DFT results

In₄GaP₃Sb₂ (space group F222), Sn replacing Sb (Sn_{Sb}), 1 in every 6 substituted / r²SCAN / a-axis lattice constant 6.012 Å / b lattice parameter 6.013 Å / cell parameter along the c axis 30.98 Å / avg. dopant–NN distance (4 neighbors) 2.760 Å / relative change in volume per atom -0.091 %
silicon disulfide, 2D sheet / r²SCAN / a-axis lattice constant 3.288 Å / thickness t measured between outermost atomic centres 2.622 Å
Zr₂Ta₂WC₅ (space group C2/m), Si replacing C (Si_{C}) (next to 3 Ta and 3 Zr), 1 in every 15 substituted / r²SCAN / a-axis lattice constant 5.609 Å / b lattice parameter 3.238 Å / cell parameter along the c axis 13.33 Å / avg. dopant–NN distance (6 neighbors) 2.478 Å / relative change in volume per atom 3.303 %
MgCdZn₃Te₅ (space group Imm2), Br replacing Te (Br_{Te}) (site 4 of 5), 20% Br doping / r²SCAN / a-axis lattice constant 4.462 Å / b lattice parameter 4.642 Å / cell parameter along the c axis 30.16 Å / avg. dopant–NN distance (4 neighbors) 2.687 Å / relative change in volume per atom 1.240 %
Co₃CuS₈ (space group R3̄), Al replacing Co (Al_{Co}), 1 in every 6 substituted / PBEsol / a-axis lattice constant 7.831 Å / cell parameter along the c axis 9.550 Å / avg. dopant–NN distance (6 neighbors) 2.392 Å / relative change in volume per atom 3.581 %
Mn₅ZnGa₄ (space group P4/mmm) / r²SCAN / a-axis lattice constant 2.693 Å / cell parameter along the c axis 18.68 Å / volumetric mass density 7.590 g cm⁻³ / average nearest-neighbor distance 2.665 Å / minimum nearest-neighbour distance 2.659 Å
CuIn₂Bi₂ (space group C2/c) / PBEsol / a-axis lattice constant 6.441 Å / b lattice parameter 12.07 Å / cell parameter along the c axis 6.362 Å
Ni₂AlO₄ (space group I4₁/amd), Si replacing Al (Si_{Al}), 1 in every 4 substituted / r²SCAN / a-axis lattice constant 5.706 Å / cell parameter along the c axis 8.106 Å / avg. dopant–NN distance (4 neighbors) 1.655 Å / relative change in volume per atom -0.366 %
gamma-magnesium orthogermanate, Sn replacing Ge (Sn_{Ge}), 1 in every 8 substituted / r²SCAN / a-axis lattice constant 8.290 Å / avg. dopant–NN distance (4 neighbors) 1.956 Å / relative change in volume per atom 1.547 %
Cu3SbSe4 (space group I-42m), Pt substituting for Cu (site 2 of 2), 1 in 12 / r²SCAN / a-axis lattice constant 5.668 Å / cell parameter along the c axis 11.38 Å / avg. dopant–NN distance (4 neighbors) 2.442 Å / relative change in volume per atom 0.884 %
Zr2TaSe6 (space group R-3) / r2SCAN+D3(BJ) / a-axis lattice constant 6.362 Å / cell parameter along the c axis 18.59 Å / volumetric mass density 6.401 g cm⁻³ / average nearest-neighbor distance 2.621 Å / average layer-to-layer distance 6.197 Å
Nb6MoCr (space group I4/mmm), Mn substituting for Cr, 1 in 4 / r²SCAN / a-axis lattice constant 4.537 Å / cell parameter along the c axis 13.07 Å / avg. dopant–NN distance (8 neighbors) 2.740 Å / relative change in volume per atom -0.187 %